- amorphous InGaZnO_x (In/Ga/Zn molar ratio 3/2/1), O atom (of those within 4 Å) whose 1s level changes most at an O vacancy (charge 0): r2SCAN with half a core hole (remark: such values missed their lab check; a learned potential made the glass; some sites may ionize in a larger cell; some sites aren't minima in HSE06; some sites include a lasting rearrangement of the glass) spread (1 s.d.) of the shift in the centre of gravity of the O K-edge absorption among 32 sites 0.26 eV, mean O K-edge XAS centroid shift for the 7 sites bonded to 2 In and 1 Ga, relative to the same atom in the defect-free structure -0.04 eV, mean O K-edge center-of-mass shift with respect to the defect-free structure at the same site, 3 sites bonded to 3 In -0.17 eV, site-matched ΔEc of the O K edge relative to the pristine host, averaged over 7 sites bonded to 1 In, 1 Ga and 1 Zn -0.08 eV